DFT results

Calculations on neutral interstitial oxygen in Ba2TiNbO6 (P4/mmm) (vs. pure elements, 30 atoms/cell) with PBEsol (remark: doubtful: two programs disagree under PBEsol) yield a formation energy of -0.45 eV. Calculations on a neutral iridium vacancy (next to 1 Fe, 7 Ir and 4 Ru) in RuFeIr4 (Pmmm) (vs. pure elements, 36 atoms/cell) with r2SCAN yield a formation energy of 2.19 eV. Calculations on a neutral nickel vacancy in TiPd6Ni (P4/mmm) (vs. pure elements, 32 atoms/cell) with r2SCAN (remark: doubtful) yield a formation energy of 0.22 eV. Calculations on neutral antisite selenium on the sulfur sublattice (next to 2 Ta and 1 W) in Ta3WS6Se2 (Imm2) (vs. pure elements, 24 atoms/cell) with HSE06+D3(BJ) (remark: doubtful: it includes the strain energy of another functional's geometry) yield a formation energy of 0.39 eV. With r2SCAN+D3(BJ), we obtain for a neutral selenium vacancy (site 2 of 3) in Hf4SSe3Te4 (Pm) (vs. pure elements, 24 atoms/cell) (remark: doubtful: it includes the strain energy of another functional's geometry) a formation energy of 4.52 eV. With r2SCAN, we obtain for a neutral gallium vacancy (next to 2 Ga) in Ca3Ga3Si (P-1) (vs. pure elements, 28 atoms/cell) a formation energy of 1.52 eV. Calculations on neutral antisite titanium on the germanium sublattice in ZrTi2GeO8 (Cmm2) (vs. pure elements, 48 atoms/cell) with HSE06 (remark: doubtful: it includes the strain energy of another functional's geometry) yield a formation energy of -4.99 eV. With r2SCAN+SOC, we obtain for a neutral indium vacancy in BaIn2Sb (P4mm) (vs. pure elements, 32 atoms/cell) (remark: doubtful: it includes the strain energy of another functional's geometry) a formation energy of 0.46 eV. Calculations on a neutral Zn vacancy (site 2 of 2) in Mg3CdZn2S6 (R3m) (48-atom cell, from the pure elements) with HSE06 (remark: doubtful: it includes the strain energy of another functional's geometry) yield a formation energy of 4.89 eV. Calculations on a neutral chromium vacancy in Cr2Co (I4/mmm) (27-atom simulation cell, Co-rich chemical potentials) with MS-PBEl (remark: doubtful: it includes the strain energy of another functional's geometry) yield a formation energy of 2.99 eV. With PET-OMAD-S (machine-learned potential), we obtain for a neutral sulfur vacancy (next to 1 Nb and 2 Ta) in Ta2NbMoS8 (Pmm2) (vs. pure elements, 24 atoms/cell) (remark: doubtful: it includes the strain energy of another functional's geometry) a formation energy of 2.79 eV. With PBEsol, we obtain for neutral antisite tantalum on the iron sublattice in TaFeAs (Pnma) (vs. pure elements, 24 atoms/cell) a formation energy of 2.19 eV. Calculations on neutral antisite yttrium on the scandium sublattice (site 4 of 5) in YSc5AlN7 (Cm) (vs. pure elements, 28 atoms/cell) with optB86b-vdW (remark: doubtful: it includes the strain energy of another functional's geometry) yield a formation energy of 0.83 eV. With HSE06, we obtain for a neutral Zr vacancy (next to 3 C and 3 N) in HfZrCN (P3m1) (32-atom cell, from the pure elements) (remark: doubtful: it includes the strain energy of another functional's geometry) a formation energy of 7.36 eV. Calculations on a neutral Al vacancy (8-fold site) in RuCo2Al3 (P4/mmm) (24-atom cell, from the pure elements) with r2SCAN (remark: doubtful) yield a formation energy of 4.17 eV. With r2SCAN, we obtain for a neutral Al vacancy (site 2 of 3) in In2GaAl3P6 (P3m1) (36-atom cell, from the pure elements) a formation energy of 5.26 eV.